DFT results

a regular As-As bond near the interface of Al2O3 on As-terminated GaAs(001) (1.0 Å into the GaAs from interface 1, the upper As-terminated (001) face of GaAs against Al2O3, at a site bonded to 1 As + 2 Ga) was studied in TASK (remark: one site in one model; shallow levels aren't counted), where its stable charge with the Fermi level at the VBM of GaAs equals 0.00 e and its stable charge with the Fermi level at the CBM of GaAs equals -1 e.